r²SCAN gives Mn3BiO8 [R-3m] a net magnetization of 0.67 Bohr magnetons per atom.
GGA-PBE gives tetragonal Cr₉LaSi₄ [I4/mcm] a net magnetization of 0.00 Bohr magnetons per atom.
GGA-PBE predicts that Co [Im-3m] has a net magnetization of 1.73 Bohr magnetons per atom. In the lab, it shows a saturation moment per atom of 1.41 μB (bcc).
WC predicts that rutile molybdenum(IV) oxide [P4₂/mnm] has a net magnetization of 0.64 Bohr magnetons per atom.
LDA predicts that hexagonal Cr₂SbTe [P6̄m2] (+2.4% biaxial strain in the (0001) plane, other dimensions held) has a net magnetization of 1.69 Bohr magnetons per atom.
LAK gives bcc elemental iron [Im3̄m] (-1.2% uniaxial strain along [001]) a net magnetization of 2.58 Bohr magnetons per atom. Experimentally, unstrained Fe (Im-3m) has a saturation moment per atom of 2.22 μB (from saturation magnetisation).
LDA predicts that CsCuI3 [P63/mmc] (on the lattice of CsMnI3) has a net magnetization of 0.00 Bohr magnetons per atom.
r²SCAN predicts that FeCo5 [P-3m1] has a net magnetization of 2.01 Bohr magnetons per atom.